hydroxylated α-cristobalite SiO<sub>2</sub>(101) (single silanols, 4.9 OH/nm²), reaction O-H* + ZrCp(NMe2)3 → O-Zr(NMe2)3* + CpH (first ligand exchange), 1.63 nm² cell by transition-state theory on HSE06-D3(BJ)//r2SCAN+rVV10 (remark: r2SCAN+rVV10 missed its lab check on barriers; a barrierless path may exist; a higher saddle may lie on the way) → base-10 log of the elementary-step rate constant, in s⁻¹, from the adsorbed initial state at 100 °C 2.1, base-10 log of the elementary-step rate constant, in s⁻¹, from the adsorbed initial state at 200 °C 4.5, base-10 log of the elementary-step rate constant, in s⁻¹, from the adsorbed initial state at 300 °C 6.1, base-10 log of the elementary-step rate constant, in s⁻¹, from the adsorbed initial state at 400 °C 7.2
β-Si<sub>3</sub>N<sub>4</sub>(0001) slab with 6.0 NH<sub>2</sub> and 6.0 NH surface sites per nm², reaction Ta-N-H* + TaCl5 → Ta-N-TaCl4* + HCl (next cycle's ligand exchange; following N-H* + TaCl5 → N-TaCl4* + HCl and then N-TaCl4* + NH3 → N-TaCl3(NH2)* + HCl and then N-TaCl3(NH2)* + NH3 → N-TaCl2(NH2)2* + HCl and then N-TaCl2(NH2)2* + NH3 → N-TaCl(NH2)3* + HCl and then N-TaCl(NH2)3* + NH3 → N-Ta(NH2)4* + HCl; the grafted Ta is bonded to one NH of the surface), 1.50 nm² cell by transition-state theory on rev-vdW-DF2//r2SCAN+rVV10 (remark: r2SCAN+rVV10 missed its lab check on barriers; a lower path may exist; the products lie above the transition state; the saddle may be that of another motion) → base-10 log of the elementary-step rate constant, in s⁻¹, from the adsorbed initial state at 100 °C 6.1, base-10 log of the elementary-step rate constant, in s⁻¹, from the adsorbed initial state at 200 °C 7.7, base-10 log of the elementary-step rate constant, in s⁻¹, from the adsorbed initial state at 300 °C 8.7, base-10 log of the elementary-step rate constant, in s⁻¹, from the adsorbed initial state at 400 °C 9.4